Calculated properties

| formula | system | method | remark | result |
|---|---|---|---|---|
| BuSH adsorbed on β-Si3N4(0001) with 6.0 F and 6.0 NH per nm² | coverage 0.67 per nm², intact | ωB97M-V//r2SCAN+rVV10 | not checked against measurements | adsorption energy E_ads (negative = exothermic) -0.59 eV |
| Si(OEt)4 adsorbed on hydroxylated hexagonal La2O3(0001), with 10.0 OH per nm² | molecular adsorption, coverage 0.83 nm⁻² | r2SCAN+rVV10 | not checked against measurements; one of several forms of this termination; the surface is metastable, as it has a lower form | adsorption energy E_ads (negative = exothermic) -1.63 eV |
| Ir(EtCp)(cod) adsorbed on Ir(111) precovered with 5.6 NH per nm² | 1.61 nm² cell, cod: 1,5-cyclooctadiene | optB88-vdW//rev-vdW-DF2 | the same calculation in rev-vdW-DF2 missed its lab check on clean surfaces; the layer has a lower arrangement that the search missed; the search may have missed a lower arrangement of the layer | E_ads (negative if bound) -1.37 eV |
| octafluorocyclobutane adsorbed on hydroxylated anatase TiO2(001), with 4.7 terminal OH per nm² | coverage 0.78 per nm², intact | r2SCAN+rVV10 | not checked against measurements; the real surface's reconstruction is left out | adsorption energy E_ads (negative = exothermic) -0.48 eV |